DFT results

compound & case & method & remark & result \\
\hline
Si & $\mathrm{B_{Si}}$-$\mathrm{Fe_{i}}$ associate, charge +1, spin 2, about Cs symmetry, nucleus: Si with 4 Si at 2.36 to 2.42 Å and 1 Fe at 2.74 Å, 2.74 Å from the atom with the most spin & PBEsol on HSE06 geometries & - & local spin population from Voronoi analysis 0.029 electrons \\
amorphous In-Zn oxide (In:Zn = 1:2) & O atom (neighbours In at 2.04 Å (which has 4 O), Zn at 2.05 Å (5 O), Zn at 2.06 Å (4 O), In at 2.20 Å (4 O); 2.32 Å from the defect) at an O vacancy holding one H (charge +1; as H on metal; the missing O was bonded to 4 In; nearest metals In at 1.9 Å, In at 2.2 Å, In at 2.5 Å, Zn at 2.9 Å and In at 2.9 Å) & HSE06 ΔSCF on r2SCAN geometries & not checked against measurements; a learned potential made the glass; without the cell's charged background, about 0.2 eV higher per unit of positive charge & XPS chemical shift ΔE$_b$ of the O 1s level relative to its mean in the defect-free film 0.47 eV \\
gas-phase oxygen transfer Ir(acac) + N2O → IrO(acac) + N2 & acac: acetylacetonate & transition-state theory with Eckart tunneling on ωB97M-V//ωB97X-D3(BJ) & this method missed its lab check on rates; in ωB97M-V at 300 °C it's limited by collisions, so only an upper bound; needs a change of spin, so may be far slower; overstated, as the saddle lies below the reactants; strong spin-orbit coupling is left out & log10 of the high-pressure rate constant k$_∞$ (cm³ molecule⁻¹ s⁻¹) on the singlet potential energy surface at T = 100 °C -9.4; log10 of the high-pressure rate constant k$_∞$ (cm³ molecule⁻¹ s⁻¹) on the singlet potential energy surface at T = 200 °C -9.4; log10 of the high-pressure rate constant k$_∞$ (cm³ molecule⁻¹ s⁻¹) on the singlet potential energy surface at T = 300 °C -9.4; log10 of the high-pressure rate constant k$_∞$ (cm³ molecule⁻¹ s⁻¹) on the singlet potential energy surface at T = 400 °C -9.7 \\
surface reaction CCN_ads → C2_ads + N_ads on NiSi(111), Ni/Si termination & - & rev-vdW-DF2 & not checked against measurements & energy of reaction with all species adsorbed separately 0.30 eV \\
gas-phase dissociation CF3CH2CH3⁺ → CF3CH2⁺ (rearranged) + CH3 & parent molecule: 1,1,1-trifluoropropane & ωB97M-V//ωB97X-D3(BJ) & not checked against measurements & ΔE of dissociation at 0 K 1.36 eV \\
unsupported 6-cation-layer ZrO$_2$ (100) slab cleaved from the monoclinic P21/c phase & peroxo groups on both surfaces from 2 additional O per 28 Å² on each & r2SCAN+rVV10 & not checked against measurements & cation layer 1–2 spacing change vs. bulk (layer 1 at surface, avg. of both sides) 2.3 %; cation layer 2–3 spacing change vs. bulk (layer 1 at surface, avg. of both sides) 0.1 %; cation layer 3–4 spacing change vs. bulk (layer 1 at surface, avg. of both sides) 0.4 % \\
third transition state in the aqueous cleavage of the Si-N bond of Si(NH2)F2-N(SiH3)2 (a cluster model of silicon nitride) by HF with H3O⁺ & 3 further explicit waters, etchant at 1 mol/L, its parts already together, associative path; at this point: H transfer & B3LYP-D4/C-PCM & - & length of the Si–N bond to the leaving group 1.906 Å; magnitude of the unstable-mode frequency 519 1/cm \\
adsorbed Al(N(CH$_3$)$_2$)2F on the Al-terminated (110) surface of γ-TiAl & - & rev-vdW-DF2 & - & shortest Al_ads–Al_surf distance 2.67 Å; nearest surface Ti distance from adsorbate Al 2.72 Å; nearest surface Al distance from adsorbate N 2.09 Å; nearest surface Al distance from adsorbate F 1.91 Å; longest aluminum-nitrogen bond length in the adsorbate 1.97 Å; internal C-N bond length of the adsorbate 1.48 Å \\
additional tin atom in the amorphous Al$_2$O$_3$ matrix & net charge +2, Fermi energy at midgap, cell average over ground-state sites & PBEsol on r2SCAN geometries & not checked against measurements; a learned potential made the glass; this method may prefer other sites & E$_{sol}$ (ref. bulk Sn) 0.93 eV; dissolution energy with respect to a free Sn atom -2.63 eV \\
interstitial hydrogen near the Si$_4$O$_5$N$_2$/Si(001) heterointerface & d = 1.3 Å into Si from interface 1, 1-fold Si coordination for q = +1, 1-fold for q = -1 & r2SCAN meta-GGA & one site in one model; includes a wider rearrangement of the stack; a lower state of another sort isn't counted; not converged with the cell's size; its depth differs with its charge; the same calculation in HSE06 missed its lab check & effective U for charge state 0 -1.37 eV \\
one Zr atom on free-standing pristine monolayer 1H-WS2 & where it lands & r2SCAN+rVV10 & - & Bader charge of Zr 1.09 e; Hirshfeld magnetic moment of Zr 2.11 Bohr magnetons; total magnetic moment 4 Bohr magnetons; shortest Zr–S distance d$_{min}$ 2.48 Å; shortest Zr–W distance d$_{min}$ 3.21 Å \\
Si DB with Si_2O backbonding near the HfO$_2$/Si(001) interface & 0.6 Å into the Si from interface 2, the lower (001) face of Si against HfO2, Fermi level at the VBM of Si, against H2 molecules & r2SCAN meta-GGA & one site in one model; not checked against measurements & defect formation energy from the H-passivated site, charge state +1 1.27 eV; defect formation energy from the H-passivated site, charge state 0 1.27 eV; defect formation energy from the H-passivated site, charge state -1 2.02 eV \\
amorphous In-Ga-Zn oxide (In:Ga:Zn = 1:1:4) & O atom (bonded to 1 In, 1 Ga and 2 Zn; 2.87 Å from the defect) at interstitial H (charge -1; as H on metal; nearest metals Ga at 1.5 Å, Ga at 2.3 Å, Zn at 2.5 Å, Zn at 3.0 Å and Ga at 3.1 Å) & r2SCAN meta-GGA & such values missed their lab check; a learned potential made the glass; usually not the lowest form at this charge; the sign means little, as η is near 1 & C_Q(¹⁷O) -2.01 MHz; electric field gradient asymmetry parameter 0.90 \\
densified amorphous SiO2 & one H2O molecule, at one cell's bottleneck, in a ring of 6 Si and 6 O atoms, centred 2.13 Å from the nearest atom of the undisturbed glass, closest contact H to O 1.92 Å & r2SCAN on r2SCAN+rVV10 geometries & not checked against measurements; the glass is a bond-switching model & overall permeation barrier along the optimal minimum-energy path (MEP) through the glass, referenced to the isolated gas species 1.37 eV; migration barrier from the lowest-energy site to the highest saddle point on the most favorable path through the glass 1.53 eV \\
gaseous ZnMe(NSi2H6) & name: (disilylamido)(methyl)zinc & CCSD(T)//ωB97X-D3(BJ) & not checked against measurements & ionization energy without geometry relaxation 9.37 eV; adiabatic ionization energy 8.83 eV; electron affinity (adiabatic) 0.12 eV; vertical detachment energy (VDE) of the anion 1.37 eV \\
gaseous Co(SiCl3) & name: (trichlorosilyl)cobalt & ωB97M-V without VV10//ωB97X-D3(BJ) & - & permanent dipole moment 6.21 D \\